DFT results

Calculations on tetragonal Al₂MgSiN₄ (space group No. 121) with r2SCANh yield a heat of formation of -1.48 eV per atom.
Calculations on Ca2Cu7Al3 (space group P2/m) with derived from the RPA on the volume (on r2SCAN's orbitals) yield a theoretical density from the RPA equilibrium volume of 5.23 g/cm^3.